DFT results

compound & space group & case & method & remark & result \\
\hline
subsurface interstitial Cl under the Si/Ti-terminated C54-TiSi2(131) surface & - & axes chosen so that a < b < c, 1.4 chlorine atoms per square nanometre, most stable site 2.15 to 4.3 Å down & rev-vdW-DF2 & a host atom moved far off its site; metastable, as a structure with a displaced host atom lies over 1 eV lower & height of Cl above the clean surface's top atoms -3.53 Å; distance from Cl to the nearest Ti 2.27 Å; distance from Cl to the nearest Si 2.34 Å; Bader charge of Cl -0.88 e \\
adsorbed Ir(hfac)(CO)2 on the Ir(100) slab & - & hfac: hexafluoroacetylacetonate & RPBE//rev-vdW-DF2 & the same calculation in rev-vdW-DF2 missed its lab check on binding energies & harmonic free energy of adsorption at 10 Pa (200 °C) 0.46 eV; harmonic free energy of adsorption at 10 Pa (300 °C) 0.77 eV; harmonic free energy of adsorption at 10 Pa (400 °C) 1.07 eV \\
In–As bond oxidation in In(OH)2(H2O)-AsH2 (InAs cluster model) by aqueous Br2 & - & alternative path (not the lowest found) via multi-step oxidation, 3 extra explicit waters, 1 M etchant & PBE0-D3(BJ)/SMD//B3LYP-D4 & this method missed its lab check; rough, as a constrained structure stands in for a saddle; the metal has fewer neighbors than in many solids, so may react far more easily than its film; the metal may hold too few waters; ωB97M-V's barriers on metals are below measured ones & Gibbs energy barrier at 25 °C (largest rise from the reactants or any minimum reached first) 7.1 kJ/mol \\
the aqueous cleavage of the Al-N bond of Al(OH)2(H2O)-NHAl(OH)2(H2O) (a cluster model of AlN) by HF2⁻ with NH4⁺ & - & 3 further explicit waters, etchant at 1 mol/L, its parts already together, a path on which the metal first binds the new group & r2SCAN-D4/SMD//B3LYP-D4 & this method missed its lab check; includes the metal's uptake of water; the metal may hold too few waters; forms with a further bridge, which can be much lower, were left out & Gibbs energy of the product complex relative to the separated reactants (25 °C) -127.5 kJ/mol \\
diamond cubic silicon & Fd-3m, cubic & Pt_Si-Sb_Si complex, overall spin moment 0 μB when the defect charge is +1, 1 μB when it is 0 & HSE & - & mass-weighted displacement ΔQ between the charge states (+1/0) 2.05 amu^½ Å; largest displacement of an atom between the charge states (+1/0) 0.12 Å \\
α-quartz silica & - & Al_Si-Sn_Si complex, charge 0, spin 1/2, about C1 symmetry, nucleus: O with 1 Al at 1.82 Å and 1 Sn at 1.98 Å, with the most spin & HSE & HSE06, which gave the structure, may spread the hole too far & net p spin on the atom (in its PAW sphere) 0.609 electrons \\
molybdenum disulfide & P6_3/mmc, hexagonal & 2H polytype, pure shear stress on the (0001) plane in the [1-100] direction & optB88-vdW & the same calculation in r2SCAN+rVV10 missed its lab check & ideal shear strength (first peak of the true stress) 0.48 GPa \\
β-Ga2O3 & C2/m & vacancy of Ga next to interstitial H, on the Ga site with 4 O neighbours at a mean 1.84 Å, net spin 2 μB at charge +2 and 1 μB at charge +1 & r²SCAN & the same atoms are lower as another defect & mass-weighted displacement ΔQ between the charge states (+2/+1) 6.83 amu^½ Å; largest displacement of an atom between the charge states (+2/+1) 0.66 Å \\
amorphous Ga-Zn oxide (Ga:Zn = 2:1) & - & Ga atom (bonded to 5 O; to 4 O without the defect; 3.70 Å from the defect) at interstitial H (charge -1; as H on metal; nearest metals Ga at 1.6 Å, Zn at 1.8 Å, Ga at 3.0 Å, Ga at 3.1 Å and Ga at 3.2 Å) & HSE06 on r2SCAN geometries & such values missed their lab check; a learned potential made the glass; usually not the lowest form at this charge; includes a lasting rearrangement of the glass & quadrupole coupling C_Q of ⁷¹Ga 15.5 MHz \\
an extra Sb atom in amorphous sp²-bonded BN & - & charge 0, mean over cells & DD-PBE0 on r2SCAN geometries & not checked against measurements; the glass is a bond-switching model; the guest binds to a flaw of the glass in some cells; a lower path may be missing; the glass settles at the lowest site, which raises the barrier; may be too low, as a lower state was found & barrier to migrate 10 Å from its lowest site 4.21 eV \\
zinc diffusion along the (10-11)[1-210] symmetric tilt grain boundary in hexagonal close-packed ruthenium & - & - & GGA-PBEsol & the same calculation in r2SCAN missed its lab check & migration barrier of the pair of substitutional Zn and a vacancy on Ru sites (along [1-210]) 1.96 eV; migration barrier of the pair of substitutional Zn and a vacancy on Ru sites (along [10-1-2]) 2.64 eV \\
H loss from SiH3N(C(CH3)(NCH(CH3)2))(CH(CH3)2)* on Cu(111) to give SiH2N(C(CH3)(NCH(CH3)2))(CH(CH3)2)* and H* & - & - & r2SCAN+rVV10//rev-vdW-DF2 & not checked against measurements; a lower, chelated state may have been missed & reaction energy (each species adsorbed separately) -0.50 eV \\